DFT results

At the DFT-PBEsol level, eta-Hf3N2 (space group R-3m) shows a density of electronic states g(E) within roughly 0.2 eV on either side of the Fermi level of 0.319 states/eV per atom. At the DFT-r2SCAN level, RuNi intermetallic (space group R3̄m) shows a density of electronic states g(E) within roughly 0.2 eV on either side of the Fermi level of 1.225 states/eV per atom and a Fermi-surface average of vF of 3.951 10⁵ m/s. According to LAK, HfTa2C2Si (space group P3m1) (+4.5% shear strain between [0001] and [1-100]) has a density of electronic states g(E) within roughly 0.2 eV on either side of the Fermi level of 0.378 states/eV per atom. According to DFT-PBE, Mn2PBr (space group R3m) (at 2 GPa) (remark: not the ground state) has a density of electronic states g(E) within roughly 0.2 eV on either side of the Fermi level of 0.620 states/eV per atom, a Fermi-surface average of vF of 1.862 10⁵ m/s, a spin polarization around the Fermi energy of -66.74 % and a largest atomic spin magnetic moment of 3.814 μB. At the DFT-PBE level, Au5Sn (space group R32) (+1.5% biaxial strain in the (0001) plane, other dimensions held) shows a density of electronic states g(E) within roughly 0.2 eV on either side of the Fermi level of 0.295 states/eV per atom. At the DFT-PBE level, L12 Ir₃Sc shows a density of electronic states g(E) within roughly 0.2 eV on either side of the Fermi level of 1.056 states/eV per atom, a Fermi-surface average of vF of 3.976 10⁵ m/s, a Drude ħω_p (rms average over x, y and z) of 6.303 eV and a directionally averaged resistivity–mean free path product of 6.246 10⁻¹⁶ Ω m². According to DFT-PBEsol, CoMnCTe (space group Pmn21) has a density of electronic states g(E) within roughly 0.2 eV on either side of the Fermi level of 0.556 states/eV per atom, a spin polarization around the Fermi energy of -11.64 % and a largest atomic spin magnetic moment of 1.986 μB. At the DFT-PBEsol level, the strontium manganese rhenium oxide Sr₂MnReO₆ (space group Fm3̄m) (remark: doubtful) shows a density of electronic states g(E) within roughly 0.2 eV on either side of the Fermi level of 0.357 states/eV per atom, a spin polarization around the Fermi energy of -12.13 % and a largest atomic spin magnetic moment of 2.824 μB.